Computed values

With DFT-PBEsol, we obtain for randomly placed interstitial H atoms in cobalt metal (P6_3/mmc) (defect-to-lattice-site ratio 12.0:100, initial spin moments aligned parallel) a mean absolute local magnetic moment of 1.36 μ_B and a maximum absolute atomic magnetic moment of 1.63 μ_B.